1. insertion reaction of Al(CH₃) with the FH₂Si-Cl bond: ωB97M-V (Psi4, def2-TZVPD) activation barrier for insertion 17.76 kJ/mol
2. selenium impurity occupying germanium site 8 in plane 5, surrounded by 1 Ge and 3 Si, at an amorphous Ti₀.₅₀(Si,Ge)0.50 contact on Si₀.₅Ge₀.₅ (wide sample 3): r²SCAN ΔV on dopant incorporation 4.91 Å3, post-dopant-removal residual energy 0.00092 eV, size of the volume change retained after the dopant is taken out 0.44 Å3
3. O-covered Ti(0001) under a strain of -3%: HSE06 (our DFT code, free layers: 2, k points: 12, layers: 4) O adsorption energy at 1/4 ML coverage -6.37 eV, ΔWF at 1/4 ML coverage -0.47 eV
4. (11-23) grain boundary in Ru with C in hole 2 and its roomy atom taken out and O for its tight atom: PET-MAD (a learned potential, grain ang: 14, relaxed ang: 9) energy of segregation per defect -1.05 eV, grain boundary energy 1.10 J m⁻², excess volume 1.05 angstrom
5. a Σ9(221) grain boundary in Mo with S in hole 2: r²SCAN energy of segregation per defect -2.84 eV, excess volume 0.593 angstrom
6. Ga-doped a-Co₀.₅₀Si₀.₅₀/Si contact sample 1 (dopant on Si site 4, layer 2, coordination: 2 Co + 3 Si): r2SCAN (VASP, relaxed) segregation energy relative to the bulk -0.8 eV, n-SBH change -0.02 eV, ΔV on dopant incorporation 3.08 Å3
7. P-on-Si substitution with 6 Ti and 2 Si neighbours in the film of the a-Ti₀.₅₀Si₀.₅₀-on-Si contact (site 1, sample 11): HSE06 + spin-orbit coupling segregation energy relative to the bulk -0.95 eV, n-SBH change -0.024 eV
8. Σ11(113) grain boundary in Ir with P at interstitial site 1 and B at interstitial sites 2 and 3 (2-fold supercell): r2SCAN (CP2K, on a learned potential's structure, mesh ang: 28, transmission mesh ang: 130) area-specific resistance (ASR) 0.785 fΩ m²
9. substitutional Ga on Si site 1 of plane 3, with 4 Si nearest neighbors, in sample 2 of an amorphous Ti₀.₅₀Si₀.₅₀ contact to Si: r2SCAN (our DFT code, on VASP's structure, k points: 4) segregation energy relative to the bulk -1.06 eV, n-SBH change 0.250 eV
10. Rh Σ5(310) grain boundary with B at interstitial site 2: PET-MAD (a learned potential) energy of segregation per defect -1.06 eV, excess volume 0.502 angstrom
11. Σ9(221) copper bicrystal with sulfur occupying grain-boundary interstice 1: r²SCAN excess volume 1.01 angstrom, area-specific resistance (ASR) 0.778 fΩ m²
12. O-covered Pt(111) under a strain of +5%: HSE06 (our DFT code) O adsorption energy at 1/4 ML coverage -1.59 eV, ΔWF at 1/4 ML coverage 0.28 eV
13. As hop along Si2+–O–Si4+ (Si(110)/SiO₂ interface, model A, crossing 32, θ(Si–O–Si) = 157°): HSE06 (VASP, on relaxed structures, arrangements: 3, test path: True) migration barrier height ΔEm 1.41 eV
14. Si(001)/SiO₂ interfacial Sb hop (path Si⁰-Si³⁺-O, model B, entry #5, r(Si-Si) = 2.34 Å, θ(Si-O-Si) = 137°, strain +0.4%): HSE06 (CP2K, on relaxed structures, arrangements: 3, auxiliary basis: admm-tz2p) energy after the jump minus energy before 0.870 eV
15. Na diffusing along the O-Si(IV)-O linkage in vitreous SiO₂ (model A, around site 40, Si-O-Si bridging angles 128° and 128°): r2SCAN (VASP, relaxed, force limit: 0.015, mesh: 3) migration barrier height ΔEm 0.83 eV
16. interstitial C in an amorphous Ti₀.₅₀(Si,Ge)0.50 contact film on Si₀.₅Ge₀.₅ (site 3, 1 Ti and 2 Ge neighbors, sample 4): r2SCAN (VASP, relaxed) segregation energy relative to the bulk -1.22 eV, n-SBH change -0.028 eV, ΔV on dopant incorporation 0.934 Å3
17. substitutional As on the Ge site coordinated by 1 Ti and 3 Ge (site 3) in an amorphous Ti₀.₅₀(Si,Ge)0.50 contact layer on Si₀.₅Ge₀.₅ (sample 11): HSE06 (our DFT code, unrelaxed) segregation energy relative to the bulk -1.12 eV, n-SBH change -0.01 eV
18. B-doped a-Ti₀.₅₀Si₀.₅₀/Si contact sample 14 (dopant on Si site 4, layer 2, coordination: 3 Ti + 3 Si): r2SCAN (our DFT code, unrelaxed) segregation energy relative to the bulk -0.71 eV, n-SBH change 0.114 eV
19. substitutional Sb on Ge site 1 of plane 4, with 4 Ge nearest neighbors, in sample 1 of an amorphous Ti₀.₅₀Ge₀.₅₀ contact to Ge: r2SCAN (VASP, relaxed) segregation energy relative to the bulk -0.29 eV, n-SBH change -0.631 eV, ΔV on dopant incorporation 9.00 Å3
20. O-covered Mo(110) under a strain of +1%: the mean of r2SCAN and BEEF-vdW O adsorption energy at 1/4 ML coverage -4.29 eV, differential adsorption energy of oxygen on going from 1/4 to 1/2 monolayer -3.99 eV, O adsorption energy (θ = 1/2 → 1 ML) -3.46 eV, ΔWF at 1/4 ML coverage 0.03 eV, O–surface stretching frequency at 1/4 ML 474 1/cm, ΔE for exchanging the top two layers in the presence of oxygen 0.00 eV/atom
21. substitutional Al on Si site 1 (2 Ge and 2 Si neighbors) in layer 1 of the a-Ti₀.₅₀(Si,Ge)0.50/Si₀.₅Ge₀.₅ interface (sample 13): r²SCAN ΔV on dopant incorporation 3.28 Å3, post-dopant-removal residual energy 0.00062 eV, size of the volume change retained after the dopant is taken out 0.010 Å3
22. monolayer Rh/Ir(111) surface with oxygen adsorbed from 100 L of O₂ at 300 K: kinetic Monte Carlo on BEEF-vdW (VASP) O_ads coverage 0.50 ML
23. (100) twist grain boundary (Σ5) of Cu decorated with C in interstitial void no. 1: LDA (SIESTA, on a learned potential's structure, single-ζ) area-specific resistance (ASR) 0.505 fΩ m²
24. B for Si in plane 1 (site 1, with 2 Ge and 2 Si as neighbours) at a contact of amorphous Ti0.50(Si,Ge)0.50 on Si0.5Ge0.5, sample 13: a tunnelling model on HSE06 + spin-orbit coupling log base 10 of the area-specific contact resistance in Ω cm² -8.90